DFT-r2SCAN gives neutral antisite Mo on the Se sublattice (site 3 of 6) in TaWMoSe6 (tantalum tungsten molybdenum selenide) (Cm, #8) (27 atoms per supercell) an electronic DOS in a window of about ±0.4 eV centered on the Fermi energy of 0.291 states/eV per atom.
BEEF-vdW predicts that CoNi14Cu intermetallic (Amm2, #38) has an electronic DOS in a window of about ±0.4 eV centered on the Fermi energy of 1.439 states/eV per atom, a spin polarization near EF of -68.39 % and a highest spin moment of any atom of 1.724 Bohr magnetons.
rMS-RPBEl gives HfRhNiSn (F-43m) an electronic DOS in a window of about ±0.4 eV centered on the Fermi energy of 0.659 states/eV per atom.
r2SCAN+D3(BJ)-ATM gives substitutional Mo on the Ta site (site 1 of 3) in TiTa3Nb2C3 (titanium tantalum niobium carbide) (P3m1, #156) (sublattice concentration 1/12) an electronic DOS in a window of about ±0.4 eV centered on the Fermi energy of 0.432 states/eV per atom.
DFT-HSE06 gives V substituting for Ti (12-fold site) in Ti6MnP2 (P31m) (1 in 18) (remark: doubtful: the cells may differ in a second way, such as a distortion that only some of them made, so their differences needn't come from the stated change) an electronic DOS in a window of about ±0.4 eV centered on the Fermi energy of 0.620 states/eV per atom.
DFT-PBEsol gives a neutral Ga-site vacancy (6-fold site) in Ca3Cu2Ga9 intermetallic (C2/m, #12) (28 atoms per supercell) an electronic DOS in a window of about ±0.4 eV centered on the Fermi energy of 0.306 states/eV per atom.
DFT-PBEsol gives a neutral Sc-site vacancy (site 1 of 3) in Sc3ZrO6 (scandium zirconium oxide) (P21/m, #11) (40 atoms per supercell) an electronic DOS in a window of about ±0.4 eV centered on the Fermi energy of 0.058 states/eV per atom.
DFT-PBEsol gives Sc3BiC (scandium bismuth carbide) (R-3m, #166) an electronic DOS in a window of about ±0.4 eV centered on the Fermi energy of 0.671 states/eV per atom.
HISS predicts that ZrCuAl2 (C2/m) has an electronic DOS in a window of about ±0.4 eV centered on the Fermi energy of 0.220 states/eV per atom.
HISS predicts that NbCrTe5 (niobium chromium telluride) (P21/m, #11) has an electronic DOS in a window of about ±0.4 eV centered on the Fermi energy of 0.152 states/eV per atom, a spin polarization near EF of 16.03 % and a highest spin moment of any atom of 3.354 Bohr magnetons.
AM05 gives neutral antisite Ge on the Sn sublattice (next to 1 Ge and 3 Sn) in GeSi2Sn3 (Cm, #8) (36 atoms per supercell) an electronic DOS in a window of about ±0.4 eV centered on the Fermi energy of 0.082 states/eV per atom.
DFT (LDA) predicts that a neutral Ni-site vacancy in Fe3NiSi4 (iron nickel silicide) (R3, #146) (32 atoms per supercell) has an electronic DOS in a window of about ±0.4 eV centered on the Fermi energy of 0.601 states/eV per atom, a spin polarization near EF of -34.17 %, a net μ_spin per cell of 7.887 Bohr magnetons and a highest spin moment of any atom of 1.267 Bohr magnetons.
HSEsol predicts that substitutional Ag on the Pd site in TiPdZn2 intermetallic (F-43m, #216) (sublattice concentration 1/8) has an electronic DOS in a window of about ±0.4 eV centered on the Fermi energy of 0.304 states/eV per atom.
rVV10 gives MoReS3Se (Cm) (remark: doubtful: the average over energy may be far from the value at the Fermi level itself, and can even change the other way) an electronic DOS in a window of about ±0.4 eV centered on the Fermi energy of 0.465 states/eV per atom.
DFT-PBEsol predicts that S2Sc6SeTe3 (C2/m, #12) has an electronic DOS in a window of about ±0.4 eV centered on the Fermi energy of 0.477 states/eV per atom.
DFT-r2SCAN gives neutral antisite Ga on the Cu sublattice in BaCu2GaSe4 (barium copper gallium selenide) (I-42m, #121) (32 atoms per supercell) an electronic DOS in a window of about ±0.4 eV centered on the Fermi energy of 0.253 states/eV per atom.